TPSSh predicts that Sb<sub>4</sub>SiSe<sub>7</sub>S (R3m, rhombohedral) has an onset energy of strong light absorption (abs. coeff. 10/μm) of 1.993 eV, a R(589 nm) of 38.22 %, a n(589 nm) of 4.143, an Im(ñ) at 589 nm of 0.612, a n(193 nm) of 1.123 and an Im(ñ) at 193 nm of 1.941. PBEsol gives NaAgAlBS<sub>4</sub> (C2, monoclinic) an onset energy of strong light absorption (abs. coeff. 10/μm) of 3.072 eV, a R(589 nm) of 21.16 %, a n(589 nm) of 2.704, an Im(ñ) at 589 nm of 0.000, a n(193 nm) of 2.421 and an Im(ñ) at 193 nm of 1.680. mBJ gives Li3BiO4 (Fmmm) an onset energy of strong light absorption (abs. coeff. 10/μm) of 2.817 eV, a R(589 nm) of 14.54 %, a n(589 nm) of 2.233, an Im(ñ) at 589 nm of 0.000, a n(193 nm) of 1.745 and an Im(ñ) at 193 nm of 0.936. TASK gives ordered ZnSe<sub>0.125</sub>Te<sub>0.875</sub> (Pmm2, orthorhombic) an onset energy of strong light absorption (abs. coeff. 10/μm) of 3.507 eV, a R(589 nm) of 20.77 %, a n(589 nm) of 2.675 and a n(193 nm) of 2.094. PBEsol predicts that WO<sub>3</sub> (R-3c, rhombohedral) has an onset energy of strong light absorption (abs. coeff. 10/μm) of 1.673 eV, a R(589 nm) of 36.94 %, a n(589 nm) of 3.449, an Im(ñ) at 589 nm of 1.443, a n(193 nm) of 0.854 and an Im(ñ) at 193 nm of 0.948. Experiment gives WO3 (P21/c) a refractive index of 2.3. MGGAC predicts that hydrogen replacing silicon in 2H-SiC (1 of 24 replaced) (remark: doubtful) has an onset energy of strong light absorption (abs. coeff. 10/μm) of 5.715 eV, a R(589 nm) of 19.70 %, a n(589 nm) of 2.591, an Im(ñ) at 589 nm of 0.102, a n(193 nm) of 3.522 and an Im(ñ) at 193 nm of 0.732. HSE06 gives Zr<sub>3</sub>Pd<sub>3</sub>GeSi<sub>2</sub> (Imm2, orthorhombic) an onset energy of strong light absorption (abs. coeff. 10/μm) of 1.870 eV, a R(589 nm) of 50.85 %, a n(589 nm) of 5.636, an Im(ñ) at 589 nm of 1.353, a n(193 nm) of 2.054 and an Im(ñ) at 193 nm of 2.561. r2SCAN predicts that Mg<sub>2</sub>Zn<sub>4</sub>Se<sub>4</sub>TeS (Cm, monoclinic) has an onset energy of strong light absorption (abs. coeff. 10/μm) of 3.502 eV, a R(589 nm) of 20.55 %, a n(589 nm) of 2.658, an Im(ñ) at 589 nm of 0.015, a n(193 nm) of 1.997 and an Im(ñ) at 193 nm of 1.949.